Calculated properties

With rev-vdW-DF2, we obtain for Si2H6(ads) on F-precovered Mo(110) with an F areal density of 7.1 × 10^14 cm⁻² (surface cell area 1.12 nm²) (remark: the layer rearranges into a higher form than its reference, and a lower one may exist; an adsorbate has partly split; an adsorbed state may be short-lived; it may split as it lands) a Bader charge on the adsorbate (net) of -0.81 e and a change in surface work function after adsorption of -0.42 eV.

With r²SCAN+rVV10, we obtain for HCOOH on the fully Si–Cl terminated Si(111) surface (non-dissociative adsorption, θ = 0.87 nm⁻²) a Bader charge on the adsorbate (net, positive for electron loss) of -0.01 e and an adsorption-induced vacuum level shift of 0.01 eV.

With rev-vdW-DF2, we obtain for Ni(CH3N(CH3)CH2CHN(CH3)CH3) adsorbed on Al-terminated NiAl(100) a Bader charge on the adsorbate (net) of -2.23 e, a ΔΦ upon adsorption (1 adsorbate per 1.0 nm²) of -1.42 eV and a harmonic ν_max of the adsorbate of 3039 cm^-1.

Calculations on acac adsorbed on Al-terminated RuAl(100) precovered with 7.4 Al per nm² (1.61 nm² cell, acac: acetylacetonate) with rev-vdW-DF2 yield a Bader charge on the adsorbate (net) of -2.57 e, a change in surface work function after adsorption of -0.42 eV and a harmonic ν_max of the adsorbate of 3067 cm^-1.

Calculations on atomic N adsorbate/Ti5Si3(0001) (mixed Si/Ti termination) with rev-vdW-DF2 (remark: the program warned about an electronic state; an adsorbed atom has sunk below the surface) yield a Bader charge on the adsorbate (net) of -1.76 e and a ΔΦ upon adsorption (1 adsorbate per 1.44 nm²) of 0.03 eV.

Calculations on c-C(CH)CCCHCH(O)/Ir(100) with rev-vdW-DF2 yield a Bader charge on the adsorbate (net) of -1.12 e, a ΔΦ upon adsorption (1 adsorbate per 1.19 nm²) of -0.59 eV and a harmonic ν_max of the adsorbate of 3079 cm^-1.

Calculations on SiH2(NEt2)2 adsorbed on Ge(100)-(2×1), with one H on each dimer atom (non-dissociative adsorption, θ = 0.39 nm⁻²) with r²SCAN+rVV10 yield a Bader charge on the adsorbate (net, positive for electron loss) of -0.02 e and an adsorption-induced vacuum level shift of -0.18 eV.

With rev-vdW-DF2, we obtain for SiH2CH3 on Si-terminated TaSi2(10-12) with 11.8 preadsorbed Si atoms per nm² (surface cell area 1.53 nm²) a Bader charge on the adsorbate (net) of 0.24 e, a change in surface work function after adsorption of -0.32 eV and a harmonic ν_max of the adsorbate of 3022 cm^-1.

With r²SCAN+rVV10, we obtain for AsH3 on hydroxylated w-ZnO(0001) with 5.6 bridge-bonded OH per nm² (non-dissociative adsorption, θ = 0.92 nm⁻²) (remark: the slab has an unscreened polarization field) a Bader charge on the adsorbate (net, positive for electron loss) of 0.01 e and an adsorption-induced vacuum level shift of 0.02 eV.

With rev-vdW-DF2, we obtain for NiCp(NO) adsorbed on Si-terminated NiSi2(111) precovered with 5.2 CH3 per nm² (1.15 nm² cell) a Bader charge on the adsorbate (net) of -1.73 e, a change in surface work function after adsorption of 0.00 eV and a harmonic ν_max of the adsorbate of 3169 cm^-1.

Calculations on Al(N(CH3)2)2 adsorbed on Al/Co-terminated CoAl(110) precovered with 14.3 Al per nm² (surface cell area 0.91 nm²) with rev-vdW-DF2 yield a Bader charge on the adsorbate (net) of -0.64 e, a change in surface work function after adsorption of -1.17 eV and a harmonic ν_max of the adsorbate of 2987 cm^-1.

With rev-vdW-DF2, we obtain for C_ad on the Si-terminated Mo3Si(110) slab already bearing 3.0 CO adsorbates per nm² (surface cell area 1.35 nm²) a Bader charge on the adsorbate (net) of -1.40 e, a change in surface work function after adsorption of 0.09 eV and a harmonic ν_max of the adsorbate of 541 cm^-1.

With rev-vdW-DF2, we obtain for SiH3CH3 adsorbed on Co/Si-terminated CoSi(100) precovered with 1.3 iPr-amd per nm² (1.56 nm² cell, iPr-amd: N,N'-diisopropylacetamidinate) (remark: it may split as it lands) a Bader charge on the adsorbate (net) of -0.19 e, a change in surface work function after adsorption of -0.07 eV and a harmonic ν_max of the adsorbate of 3016 cm^-1.

Calculations on CNH adsorbed on Al-terminated D023-ZrAl3(110) with rev-vdW-DF2 yield a Bader charge on the adsorbate (net) of -2.25 e, a ΔΦ upon adsorption (1 adsorbate per 1.47 nm²) of -0.14 eV and a harmonic ν_max of the adsorbate of 3281 cm^-1.

Calculations on CoCp(CO)2 adsorbed on Si-terminated CoSi2(111) precovered with 5.4 CH3 per nm² (surface cell area 1.49 nm²) with rev-vdW-DF2 (remark: the surface itself rearranges) yield a Bader charge on the adsorbate (net) of -1.41 e, a change in surface work function after adsorption of -0.23 eV and a harmonic ν_max of the adsorbate of 3143 cm^-1.

With rev-vdW-DF2, we obtain for atomic H adsorbed on Si-terminated IrSi(011) (axes b < a < c) precovered with 15.3 Si per nm² (1.57 nm² cell) (remark: the surface itself rearranges; the layer is metastable) a Bader charge on the adsorbate (net) of -0.62 e, a change in surface work function after adsorption of -0.05 eV and a harmonic ν_max of the adsorbate of 2057 cm^-1.

With rev-vdW-DF2, we obtain for Ru(cymene)(tmm) adsorbed on Ru(0001) precovered with 3.8 NH per nm² (1.59 nm² cell, cymene: p-cymene, tmm: trimethylenemethane) a Bader charge on the adsorbate (net) of -0.19 e, a change in surface work function after adsorption of -0.53 eV and a harmonic ν_max of the adsorbate of 3120 cm^-1.

With rev-vdW-DF2, we obtain for atomic H adsorbed on Ni-terminated δ-Ni2Si(100) (axes b < a < c) precovered with 22.9 Ni per nm² (surface cell area 1.05 nm²) a Bader charge on the adsorbate (net) of -0.23 e, a change in surface work function after adsorption of 0.00 eV and a harmonic ν_max of the adsorbate of 1199 cm^-1.

With rev-vdW-DF2, we obtain for atomic H adsorbed on Al/Sc-terminated Al3Sc(111) precovered with 10.3 Sc per nm² (1.16 nm² cell) (remark: the program warned about an electronic state) a Bader charge on the adsorbate (net) of -0.79 e, a change in surface work function after adsorption of -0.02 eV and a harmonic ν_max of the adsorbate of 979 cm^-1.

With rev-vdW-DF2, we obtain for CHCHCHCHCCHCH adsorbed on the Rh(100) surface a Bader charge on the adsorbate (net) of -0.62 e, a ΔΦ upon adsorption (1 adsorbate per 1.16 nm²) of -0.78 eV and a harmonic ν_max of the adsorbate of 3027 cm^-1.

Calculations on CHF3 adsorbed on fluorinated bixbyite Y2O3(111), with 3.1 bridging F per nm² (coverage 0.52 per nm², intact) with r²SCAN+rVV10 yield a Bader charge on the adsorbate (net, positive for electron loss) of -0.02 e and an adsorption-induced vacuum level shift of -0.05 eV.

Calculations on atomic H adsorbed on Al/Ir-terminated IrAl(110) precovered with 2.9 CH2CHCH2 per nm² (1.02 nm² cell) with rev-vdW-DF2 yield a Bader charge on the adsorbate (net) of -0.16 e, a change in surface work function after adsorption of -0.04 eV and a harmonic ν_max of the adsorbate of 1990 cm^-1.

Calculations on cyclo[CH2CH2CH2CH2CH]* on Al/Cu-terminated η2 CuAl (001) (cell axes b < c < a) with rev-vdW-DF2 yield a Bader charge on the adsorbate (net) of -0.76 e, a ΔΦ upon adsorption (1 adsorbate per 1.23 nm²) of -0.15 eV and a harmonic ν_max of the adsorbate of 2988 cm^-1.

Calculations on hexafluoroacetylacetone (enol form) adsorbed on clean GaAs(110) (non-dissociative adsorption, θ = 0.74 nm⁻²) with r²SCAN+rVV10 yield a Bader charge on the adsorbate (net, positive for electron loss) of -0.98 e and an adsorption-induced vacuum level shift of 0.51 eV.

With rev-vdW-DF2, we obtain for SiHCl2 on the Si-terminated tetragonal MoSi2(112) surface at an initial I coverage of 5.6 atoms/nm² (surface cell area 1.24 nm²) (remark: the surface itself rearranges; the layer rearranges into a higher form than its reference, and a lower one may exist; the search may have missed a lower arrangement of the layer) a Bader charge on the adsorbate (net) of -0.16 e, a change in surface work function after adsorption of -0.07 eV and a harmonic ν_max of the adsorbate of 2175 cm^-1.

With rev-vdW-DF2, we obtain for surface-bound CCHCHCC on silicon-terminated Mo5Si3(110) a Bader charge on the adsorbate (net) of -1.86 e, a ΔΦ upon adsorption (1 adsorbate per 1.01 nm²) of -0.51 eV and a harmonic ν_max of the adsorbate of 3078 cm^-1.

With rev-vdW-DF2, we obtain for the AlCl adsorbate on the RhAl(110) slab with mixed Al–Rh termination and a pre-existing P adlayer of 7.9 atoms/nm² (surface cell area 1.01 nm²) (remark: the surface itself rearranges; the layer rearranges into a lower form than its reference; the search may have missed a lower arrangement of the layer) a Bader charge on the adsorbate (net) of 1.25 e, a change in surface work function after adsorption of 0.30 eV and a harmonic ν_max of the adsorbate of 494 cm^-1.

With rev-vdW-DF2, we obtain for Si3H8 adsorbed on Si-terminated NbSi2(10-12) precovered with 9.1 Cl per nm² (surface cell area 1.53 nm²) (remark: the surface itself rearranges; an adsorbed state may be short-lived; it may split as it lands; the layer has a lower arrangement that the search missed; the search may have missed a lower arrangement of the layer; may include a further rebuilding of the surface) a Bader charge on the adsorbate (net) of 0.02 e, a change in surface work function after adsorption of 0.00 eV and a harmonic ν_max of the adsorbate of 2170 cm^-1.

Calculations on Si2H6 adsorbed on aminated monoclinic HfO2(001), with 3.8 bridging NH2 and 3.8 bridging OH per nm² (coverage 0.95 per nm², intact) with r²SCAN+rVV10 (remark: the surface is metastable, as it has a lower form; some Bader basins are ill defined) yield a Bader charge on the adsorbate (net, positive for electron loss) of 0.01 e.

Calculations on CH4 adsorbed on fluorinated α-Al2O3(0001), with 5.1 terminal F and 5.1 bridging F per nm² (coverage 0.73 per nm², intact) with r²SCAN+rVV10 yield a Bader charge on the adsorbate (net, positive for electron loss) of 0.01 e and an adsorption-induced vacuum level shift of -0.15 eV.

Calculations on AlMe2(OiPr) adsorbed on bare In0.5Ga0.5As(110) (coverage 0.51 per nm², intact) with r²SCAN+rVV10 (remark: the alloy is an ordered stand-in) yield a Bader charge on the adsorbate (net, positive for electron loss) of 0.01 e and an adsorption-induced vacuum level shift of -0.29 eV.